{"compound": "KTiS2", "space_group": "R3m", "system": "(11-20) surface, 5.3 Å film", "method": "HSE06", "remark": "doubtful: it includes the strain energy of another functional's geometry", "E_surf [J/m²]": 0.21}
{"compound": "IrRh2In3", "space_group": "Cmmm", "system": "(010) surface, 6.6 Å film", "method": "PBEsol", "E_surf [J/m²]": 1.47}
{"compound": "lutetium oxyselenide", "space_group": "P63/mmc", "system": "(11-20) surface, 3.7 Å film", "method": "vdW-DF-cx", "remark": "doubtful: it includes the strain energy of another functional's geometry", "E_surf [J/m²]": 1.17}
{"compound": "wurtzite GaP", "space_group": "P63mc", "system": "(11-20) surface, 7.7 Å film", "method": "r2SCAN", "E_surf [J/m²]": 0.80, "experiment": "GaP (F-43m): surface energy = 2.6 J/m² (single crystal, (100) face, indentation bend fracture)"}
{"compound": "Ta3WRu2", "space_group": "Imma", "system": "(001) surface, 13.4 Å film", "method": "PET-OMAD-S (machine-learned potential)", "E_surf [J/m²]": 2.96}
{"compound": "Y6CuSe3S2", "space_group": "C2/m", "system": "(010) surface, 17.8 Å film", "method": "LDA", "remark": "doubtful: it includes the strain energy of another functional's geometry", "E_surf [J/m²]": 1.21}
{"compound": "Sr2MgBi2", "space_group": "Cmc21", "system": "(110) surface, 4.7 Å film", "method": "optPBE-vdW", "remark": "doubtful: it includes the strain energy of another functional's geometry", "E_surf [J/m²]": 0.63}
{"compound": "Pt4CuGa", "space_group": "C2/m", "system": "(100) surface, 22.0 Å film", "method": "r2SCAN+SOC", "remark": "doubtful: it includes the strain energy of another functional's geometry", "E_surf [J/m²]": 1.82}
{"compound": "MgCoGe", "space_group": "P4/nmm", "system": "(100) surface, 13.4 Å film", "method": "r2SCAN+rVV10", "E_surf [J/m²]": 1.71}
{"compound": "V5S4", "space_group": "I4/m", "system": "(101) surface, 8.8 Å film", "method": "r2SCAN", "E_surf [J/m²]": 1.65}
{"compound": "TaNi3", "space_group": "P63/mmc", "system": "(10-10) surface, 8.8 Å film", "method": "LDA (VWN)", "remark": "doubtful: it includes the strain energy of another functional's geometry", "E_surf [J/m²]": 2.79}
{"compound": "CsHgFCl2", "space_group": "P21/m", "system": "(010) surface, 9.0 Å film", "method": "optB88-vdW", "remark": "doubtful: it includes the strain energy of another functional's geometry", "E_surf [J/m²]": 0.31}
{"compound": "NbV6Mo2", "space_group": "C2/m", "system": "(100) surface, 9.1 Å film", "method": "r2SCAN", "E_surf [J/m²]": 2.92}
{"compound": "MnPd3Al4", "space_group": "P4/mmm", "system": "(110) surface, 8.4 Å film", "method": "MACE-MPA-0 (machine-learned potential)", "E_surf [J/m²]": 1.25}
{"compound": "Cs2Li3I5", "space_group": "C2/m", "system": "(010) surface, 4.7 Å film", "method": "r2SCAN", "E_surf [J/m²]": 0.12}
{"compound": "Cu2ZnI4", "space_group": "I-42m", "system": "(101) surface, 5.3 Å film", "method": "HSE06", "E_surf [J/m²]": 0.06}
{"compound": "Hf2Ge", "space_group": "I4/mcm", "system": "(101) surface, 10.2 Å film", "method": "optB88-vdW", "remark": "doubtful: it includes the strain energy of another functional's geometry", "E_surf [J/m²]": 2.09}
{"compound": "Ca2La3Ir2", "space_group": "C2/m", "system": "(110) surface, 7.5 Å film", "method": "r2SCAN", "E_surf [J/m²]": 0.83}
{"compound": "Hf5N4", "space_group": "I4/m", "system": "(100) surface, 14.2 Å film", "method": "HSE06", "remark": "doubtful: it includes the strain energy of another functional's geometry", "E_surf [J/m²]": 2.22}
{"compound": "Mg5Zn4", "space_group": "I4/mmm", "system": "(100) surface, 8.7 Å film", "method": "BEEF-vdW", "remark": "doubtful: it includes the strain energy of another functional's geometry", "E_surf [J/m²]": 0.74}
{"compound": "Rh3Sn", "space_group": "P63/mmc", "system": "(10-10) surface, 9.6 Å film", "method": "MACE-MPA-0 (machine-learned potential)", "E_surf [J/m²]": 1.45}
{"compound": "Sn5As4P", "space_group": "I4/mmm", "system": "(110) surface, 11.3 Å film", "method": "PBEsol", "E_surf [J/m²]": 0.41}
{"compound": "AgOF", "space_group": "C2/m", "system": "(010) surface, 9.6 Å film", "method": "HSE06", "remark": "doubtful: it includes the strain energy of another functional's geometry", "E_surf [J/m²]": 0.03}
{"compound": "InGeTe2", "space_group": "R-3m", "system": "(11-20) surface, 6.4 Å film", "method": "PBEsol", "E_surf [J/m²]": 0.43}